Computed values

Cs2PtP2 [Cmcm, #63], temperature: 300
functional: r²SCAN
maximum directional lattice thermal conductivity at 300 K from the Boltzmann transport equation with r2SCAN: 0.86 W/m-K
smallest eigenvalue of the κL tensor at 300 K (r2SCAN-BTE): 0.40 W/m-K
max/min LTC anisotropy at 300 K (DFT-r2SCAN + BTE): 2.17
κL (avg., isotopically pure, 300 K, r2SCAN-BTE): 0.60 W/m-K
mean ratio of phonon line width to phonon frequency at 300 K (DFT-BTE, r2SCAN): 4.8 %
r2SCAN BTE coherent share of κ_lat at 300 K: 15 %

Be4BN [I41/amd, #141]
functional: r²SCAN
volume: 7 Å^3/atom

LaCuAl4Si2 [P4/mmm, #123]
functional: PBEsol
E_form: -0.3 eV per atom

YTe [P63/mmc, #194]
functional: r²SCAN, from the optical spectrum
intraband plasma energy ħω_p: 2.39 eV

Tl2TeO3 [P-3m1, #164]
functional: r²SCAN
E_form: -0.9 eV per atom

Li6CoCrO4F4 [P2/m, #10]
functional: r²SCAN+U
highest magnetic moment on any atom: 2.39 Bohr magnetons
saturation magnetic polarisation Js: 0.00 T
energy of the lowest non-ferromagnetic order relative to the ferromagnetic state: -35 meV per magnetic atom

lautite (CuAsS)
functional: HSE06+D3
calculated minimum direct band gap: 0.85 eV
crystal density: 5.05 g cm⁻³
experiment: CuAsS (lautite, Pna21): density 4.818 g/cm³ (calculated from X-ray cell)

MoCrP2 [P-6m2, #187]
functional: r²SCAN
magnetic moment: 0.0 μ_B/atom

LiPtAl2 [Fm-3m, #225]
functional: linear response in PBEsol
electron-phonon coupling parameter λel-ph: 0.30

CoIrB2 [Pmc21]
functional: r²SCAN
remark: the magnetic order is undecided
magnetic moment: 0.0 μ_B/atom

MgIr2Ga [Fm-3m, #225]
functional: r²SCAN
crystal density: 14.14 g cm⁻³
E_compound − E_competing phases: -22 meV per atom
E_coh: 5.21 eV per atom
N(EF): 0.23 per eV per atom

PbHgBr3 [C2/m, #12]
functional: optB86b-vdW
E_form: -0.6 eV per atom